Formula & System & Theory & Conduction band minimum below the vacuum level [eV] \\
\hline
At2Pb & 2D form, bilayer, 180° twist, At on top of At & HSE06 & 3.72 \\